Simulation summary

Task: estimate the ωB97X-D3(BJ) result for gaseous W(PF3)2⁺ (quartet, cation of: bis(trifluorophosphine)tungsten) (remark: a ground state's spin is unsure).
Answer: W–P distance (center to ligand) 2.304 Å and angle between two W–P bonds 87 °